We ran GGA-PBEsol on Ca2N (R-3m) (-0.75% biaxial strain in the (0001) plane) (remark: without LO-TO splitting) and found that its highest optical phonon frequency at Γ is 417 cm⁻¹. We ran GGA-PBEsol on TiSiC2 (P3m1) (-2% uniaxial strain along [0001]) and found that its electron effective mass is 0.25 mₑ.